We ran rev-vdW-DF2 with HSE06 band edges on C_Si in diamond cubic silicon (using elemental reference phases for the atomic chemical potentials) (remark: not checked against measurements) and found that its formation energy with Fermi level in mid gap is 1.34 eV and its most stable charge with Fermi level in mid gap is 0.00 e. When Ga_Si in α-silicon nitride (at the 6c position, 4 × N at ⟨d⟩ = 1.73 Å, Δμ = 0 for every species exchanged, relative to its elemental phase) is calculated with hybrid DFT (HSE06) (remark: not checked against measurements), the formation energy with Fermi level in mid gap is 1.68 eV, the most stable charge with Fermi level in mid gap is -1 e, the formation energy with Fermi level at valence band top (charge 0) is 3.98 eV and the formation energy with Fermi level at valence band top (charge -1) is 4.75 eV. We ran hybrid DFT (HSE06) on Au on Ga's site in wurtzite GaN (P63mc) (with the pure elements as reservoirs) (remark: not checked against measurements) and found that its formation energy with Fermi level in mid gap is 6.73 eV, its most stable charge with Fermi level in mid gap is -1 e, its formation energy with Fermi level at valence band top (charge +1) is 5.96 eV, its formation energy with Fermi level at valence band top (charge 0) is 6.79 eV, its formation energy with Fermi level at valence band top (charge -1) is 8.34 eV and its formation energy with Fermi level at valence band top (charge -2) is 10.54 eV. When La_Ti in rutile (titanium dioxide) (using elemental reference phases for the atomic chemical potentials) is calculated with r²SCAN with HSE06 band edges (remark: not converged with the cell's size; not checked against measurements), the formation energy with Fermi level in mid gap is 2.42 eV and the most stable charge with Fermi level in mid gap is -1 e. When Auᵢ in α-alumina (using elemental reference phases for the atomic chemical potentials) is calculated with hybrid DFT (HSE06) (remark: a lower state may be missing; the guest may have taken a host atom's site; not checked against measurements), the formation energy with Fermi level in mid gap is 11.06 eV, the most stable charge with Fermi level in mid gap is 1 e, the formation energy with Fermi level at valence band top (charge +4) is 0.70 eV, the formation energy with Fermi level at valence band top (charge +3) is 1.90 eV, the formation energy with Fermi level at valence band top (charge +2) is 4.12 eV and the formation energy with Fermi level at valence band top (charge +1) is 7.01 eV. When As on Hf's site in HfSiO4 (I41/amd) (with the pure elements as reservoirs) is calculated with hybrid DFT (HSE06) (remark: a hybrid suits this metal reservoir poorly; not checked against measurements), the formation energy with Fermi level in mid gap is 9.55 eV, the most stable charge with Fermi level in mid gap is -1 e, the formation energy with Fermi level at valence band top (charge +1) is 9.25 eV, the formation energy with Fermi level at valence band top (charge 0) is 11.18 eV, the formation energy with Fermi level at valence band top (charge -1) is 13.16 eV and the formation energy with Fermi level at valence band top (charge -2) is 19.39 eV. We ran rev-vdW-DF2 with HSE06 band edges on Crᵢ in ordered Hf₀.₅Zr₀.₅O₂ (Cmmm, no. 65) (using elemental reference phases for the atomic chemical potentials) (remark: a lower state may be missing; not checked against measurements) and found that its formation energy with Fermi level in mid gap is 0.05 eV and its most stable charge with Fermi level in mid gap is 3 e. We ran hybrid DFT (HSE06) on P on Se's site in α-GeSe (Pnma) (with the pure elements as reservoirs) (remark: not checked against measurements) and found that its formation energy with Fermi level in mid gap is 0.85 eV, its most stable charge with Fermi level in mid gap is -1 e and its formation energy with Fermi level at valence band top (charge -1) is 1.53 eV. When Nb_In in bixbyite indium oxide (Wyckoff position 24d, 6 O neighbors, mean distance 2.19 Å, chemical potentials referenced to the elemental phases (Δμ_i = 0)) is calculated with rev-vdW-DF2 with HSE06 band edges (remark: not checked against measurements), the formation energy with Fermi level in mid gap is -5.65 eV and the most stable charge with Fermi level in mid gap is 2 e. When Na_Ga in ordered Ga₀.₁₂₅Al₀.₈₇₅N (Cm, no. 8) (chemically ordered alloy, elemental reservoirs (Δμ_i = 0 for all species)) is calculated with rev-vdW-DF2 with HSE06 band edges (remark: not checked against measurements), the formation energy with Fermi level in mid gap is 3.82 eV and the most stable charge with Fermi level in mid gap is -2 e. We ran rev-vdW-DF2 with HSE06 band edges on B_Y in YAl₃N₄ (Cm, no. 8) (chemically ordered alloy, elemental reservoirs (Δμ_i = 0 for all species)) (remark: not checked against measurements) and found that its formation energy with Fermi level in mid gap is 0.66 eV and its most stable charge with Fermi level in mid gap is 0.00 e. We ran rev-vdW-DF2 with HSE06 band edges on Nb_Y in bixbyite yttrium oxide (substitutional 8a site bonded to 6 O, mean bond length at the site 2.28 Å, atoms exchanged with the pure elemental phases) (remark: not checked against measurements) and found that its formation energy with Fermi level in mid gap is 2.09 eV and its most stable charge with Fermi level in mid gap is 2 e.